PBEsol run on HfIn(010) surface (space group No. 62), film thickness 6.1 Å finished: D(E) averaged from about 0.2 eV below to about 0.2 eV above E_F = 1.103 states/eV per atom
PBE run on Hf2CN(010) surface (space group No. 59), film thickness 6.9 Å finished: D(E) averaged from about 0.2 eV below to about 0.2 eV above E_F = 0.234 states/eV per atom
PW91 run on C38-type manganese aluminum germanide(001) surface, film thickness 17.5 Å finished: D(E) averaged from about 0.2 eV below to about 0.2 eV above E_F = 0.467 states/eV per atom, spin polarization near the Fermi level = -17.14 %, max. atomic spin moment m_s = 2.035 Bohr magnetons
PBEsol run on FeB-type TiSi (space group Pnma) finished: D(E) averaged from about 0.2 eV below to about 0.2 eV above E_F = 0.299 states/eV per atom